W (Im-3m) | SCAN | density of states within about 0.2 eV of the Fermi level 0.407 states/eV per atom | mean Fermi velocity 8.799 10⁵ m/s
B1 PbTe, uniaxially strained by -2% along [001] | DFT (PBE) | lowest optical phonon at the zone centre (negative if imaginary) 21.79 cm⁻¹